When Mg on Al's site next to a vacancy of Al in alpha-Al2O3 (space group R-3c) (charge -1, spin 1/2, about C1 symmetry, nucleus: Al with 6 O at 1.76 to 2.08 Å, 1.92 Å from the atom with the most spin) is calculated with PBEsol on HSE06 geometries (remark: the ground state is unsure), the quadrupole coupling constant C<sub>Q</sub>(²⁷Al) is -3.82 MHz and the spin density integrated over the atom's Voronoi cell is -0.004 electrons. When a vacancy–C defect pair (V<sub>N</sub>–C<sub>N</sub>) in AlN (charge +3, spin 1/2, about Cs symmetry, nucleus: Al with 3 N at 1.87 to 1.88 Å and 1 C at 2.08 Å, 2.08 Å from the atom with the most spin, mean of 2 alike) is calculated with PBEsol on HSE06 geometries, the quadrupole coupling constant C<sub>Q</sub>(²⁷Al) is 7.90 MHz and the spin density integrated over the atom's Voronoi cell is 0.046 electrons.